DFT results

Co₂Ir (Cm) by r2SCAN+rVV10 -> volume per atom 12.1 Å3/atom
LiV₄O₁₀ (P-1) by r2SCAN+U -> bulk modulus B 55 GPa
LiPd₂Ag (I4/mmm) by DFT-r2SCAN -> modulus of elasticity in shear 38 GPa, Young's modulus E 103 GPa
Ti₆VGa₅ (P2/m), (001) surface by DFT-r2SCAN -> work function 4.48 eV
CaYIO6 (P-31c), (0001) surface by DFT-r2SCAN -> surface formation energy 0.59 J m⁻²
NaPd₂S₃ (P-3m1), (0001) surface by DFT-r2SCAN -> ionization potential 4.41 eV
AuAl₁₅Bi₈As₈ (C2) by r2SCAN+rVV10 -> formation energy per atom -0.21 eV/atom
MgAuZn (Pnma) by r2SCAN+rVV10 -> Wulff-averaged surface energy 1.13 J m⁻², percentage area of the main crystallographic form in the equilibrium habit 23 %, particle flatness (Wulff model) 1.093, particle elongation (Gibbs–Wulff construction) 1.01, sphericity of the Wulff shape 0.95, energy of formation for a particle 5 nanometres in size -0.241 eV/atom
scheelite-type CeGeO₄ by DFT-HSE06 -> magnetic moment 0.00 μB/atom
CoAl₆Sn₂ (P-62m) by DFT-PBEsol -> bulk modulus B 78 GPa
rhombohedral perovskite LaAlO₃, nickel interstitial defect (Niᵢ) by the study of a defect (r2SCAN, against HSE06's band edges) -> E_form (mid-gap Fermi level, growth conditions favoring the defect) 4.24 eV, midgap interstitial formation energy E_form relative to the elemental phase 4.24 eV
CdPo (F-43m) by HSEsol -> calculated min. direct gap 0.11 eV, calculated E_gap with SO coupling 0.00 eV, density ρ 7.21 g/cm3, decomposition energy ΔEd (compound minus competing phases) -216 meV atom⁻¹ [measured: density 7.2 g/cm³ (sphalerite)]
LaAuTl₂ (I4/mmm) by r2SCAN+rVV10 -> particle elongation (Gibbs–Wulff construction) 1, particle flatness (Wulff model) 1.09, percentage area of the main crystallographic form in the equilibrium habit 29 %, Wulff-averaged surface energy 0.932 J m⁻², energy of formation for a particle 5 nanometres in size -0.361 eV/atom, sphericity of the Wulff shape 0.97
LiScO2 (I41/amd), (101) surface by r2SCAN+rVV10 -> surface formation energy 1.23 J m⁻²
V3Pd (Fm-3m) by DFT-r2SCAN -> modulus of elasticity in shear 44 GPa, Young's modulus E 119 GPa
Ba₂AuScO₄ (P4/mmm) by DFT-r2SCAN -> r2SCAN-calculated ε_inf 4.51
Tb₂Ir₂Si (C2/c), (100) surface by DFT-r2SCAN -> work function 3.33 eV
Ra₃Co₂O₇ (P2/c) by DFT-r2SCAN -> bulk modulus B 80 GPa
BaGaSiH (P3m1), (01-11) surface by DFT-r2SCAN (remark: may be polar) -> surface formation energy 0.82 J m⁻²
NaSbClF₃ (Pbca) by DFT-r2SCAN -> density ρ 3.65 g/cm3, decomposition energy ΔEd (compound minus competing phases) 5 meV atom⁻¹, cohesive energy per atom 3.62 eV/atom
GdPtAl₂ (Cmcm) by DFT-r2SCAN -> volume per atom 19.4 Å3/atom
realgar (As4S4) (P21/c) by G₀W₀@r2SCAN (with r2SCAN's spin-orbit coupling added) -> calculated direct bandgap Eg,dir (G0W0 with SOC) 2.91 eV, calculated Eg,dir − Eg (G0W0+SOC) 0.22 eV
KLiTiO3 (C2/c) by DFT-r2SCAN -> volume per atom 12.5 Å3/atom
TiVCu₂ (P4/nmm), (100) surface by DFT-r2SCAN -> work function 3.79 eV